DFT results

Q: What does PET-OMat-S (machine-learned potential) give for chalcopyrite BeSiN2 (I-42d) (+1.5% biaxial strain in the (100) plane)?
A: The E_strain is 4.754 meV atom⁻¹ and the mean in-plane stress (negative in compression) is 5.891 GPa.

Task: estimate the SG4 result for Zn5S2Se2Te (R3m) (+1.5% biaxial strain in the (10-10) plane).
Answer: E_strain 3.200 meV atom⁻¹ and mean in-plane stress (negative in compression) 1.670 GPa

Q: What does PBEsol give for fergusonite yttrium tantalate (C2/c) (under uniaxial strain of +3% in the [100] direction, other dimensions fixed)?
A: The E_strain is 9.026 meV atom⁻¹ and the uniaxial stress (tension positive) is 7.529 GPa.

Q: What does GFN1-xTB (tight binding) give for open-framework silicon (Si24) (applied [010]–[001] shear of +2.25%)?
A: The E_strain is 0.829 meV atom⁻¹ and the shear stress τ is 0.499 GPa.

Task: estimate the CHGNet 0.3.0+D3(BJ) (machine-learned potential) result for BiSbGeO5 (Cm) (+2.4% strain applied along the [001] axis).
Answer: E_strain 2.158 meV atom⁻¹ and uniaxial stress (tension positive) 1.954 GPa

Q: What does r2SCAN give for BaSrCa2P2O (I4mm) (-1% uniaxial strain along [001])?
A: The E_strain is 0.685 meV atom⁻¹ and the uniaxial stress (tension positive) is -0.906 GPa.

Task: estimate the rev-vdW-DF2 result for selenium (P3121) (applied [11-20]–[0001] shear of +2.25%).
Answer: E_strain 1.342 meV atom⁻¹ and shear stress τ 0.763 GPa

Q: What does SevenNet-l3i5 (machine-learned potential) give for RbCsTeF6 (P3) ((0001) plane strained biaxially by -0.5%)?
A: The E_strain is 0.108 meV atom⁻¹ and the mean in-plane stress (negative in compression) is -0.177 GPa.

Task: estimate the LDA result for ordered Cd0.4Hg0.6S0.2Te0.8 (Cm) (-0.8% strain applied along the [010] axis).
Answer: E_strain 0.282 meV atom⁻¹ and uniaxial stress (tension positive) -0.355 GPa

Q: What does r2SCAN give for Pb2SrCs2Se4 (C2/m) ((001) plane strained biaxially by -1%)?
A: The E_strain is 0.956 meV atom⁻¹ and the mean in-plane stress (negative in compression) is -0.422 GPa.

Q: What does rev-vdW-DF2 give for ordered CdS0.6Te0.4 (I-4m2) (-1.5% strain applied along the [001] axis)?
A: The E_strain is 0.443 meV atom⁻¹ and the uniaxial stress (tension positive) is -0.283 GPa.

Task: estimate the Stillinger-Weber (force field) result for 4H-zinc sulfide (-1% strain applied along the [0001] axis).
Answer: E_strain 0.386 meV atom⁻¹ and uniaxial stress (tension positive) -0.667 GPa